DFT results

orthorhombic Pd1 Pt1 Si2 (Pmn21) (under uniaxial strain of -1.2% in the [100] direction) was studied in GGA-PBE, where its volume per atom equals 15.2 A^3/atom.
monoclinic As3 Ga2 In2 Sb1 (Cm) (biaxially strained by -1.5% in the (001) plane) was studied in GGA-PBEsol, where its volume per atom equals 26.3 A^3/atom.
Within GGA-PBEsol, KLaZrNbO6 (F-43m) (at 2.5 GPa) is found to have a mean density of states in a window of roughly ±0.2 eV centred on EF of 0.238 states/eV per atom.
monoclinic Mg3 S8 Zn5 (Pm) (biaxially strained by -2% in the (100) plane) was studied in PET-OMAD-S (machine-learned potential), where its volume per atom equals 20.0 A^3/atom.
monoclinic C3 Hf2 Zr1 (C2/m) was studied in GGA-PBEsol, where its volume per atom equals 12.4 A^3/atom.
Within DFT-LDA, an atomically thin sheet of Cl6 Ge1 Zn1 is found to have an ionisation energy of 7.84 eV.
Within GGA-PBEsol, tetragonal O2 Te1 V2 (I41md) is found to have a net magnetization of 0.56 Bohr magnetons per atom.
orthorhombic Al4 As3 P1 (Amm2) was studied in GFN1-xTB (tight binding), where its volume per atom equals 21.5 A^3/atom.
trigonal Mo1 Re1 S8 W2 (P3m1) (under uniaxial strain of -2.4% in the [11-20] direction) was studied in PBE+D3(BJ), where its mean strain normal to the load axis equals 0.418 %.
Within MACE-MPA-0 (machine-learned potential), cubic Pt3 V1 (Pm-3m) is found to have a bulk modulus K of 256 GPa.
Within GGA-PBEsol, K3Cl2Br (P-3m1) (+2% biaxial strain in the (0001) plane) is found to have a lowest zone-center optical phonon frequency (negative if imaginary) of 83.56 cm^-1.
rhombohedral Al2 Cu3 Pd3 (R-3m) (external pressure of 4 GPa) was studied in LAK, where its mean density of states in a window of roughly ±0.2 eV centred on EF equals 0.330 states/eV per atom.
CaPtCdSn (Amm2) (-1.5% biaxial strain in the (010) plane) was studied in GGA-PBE, where its theoretical bandgap energy equals 0.00 eV.
An atomically thin sheet of In2 Se1 Te1 was studied in GGA-PBEsol, where its reciprocal of the direction-averaged inverse hole effective mass equals 0.848 m₀.
Within GGA-PBE, orthorhombic Au1 Cu1 Sn2 (Pnnm) (+2% strain along [001], no Poisson relaxation) is found to have a mean nearest-neighbor separation of 2.736 Å, a min. Au–1NN distance of 2.665 Å and a first-shell Au bond distance (max.) of 2.893 Å.
Within GGA-PBEsol, hexagonal Ge1 Pt4 Si1 (P-6m2) is found to have a volume per atom of 14.9 A^3/atom.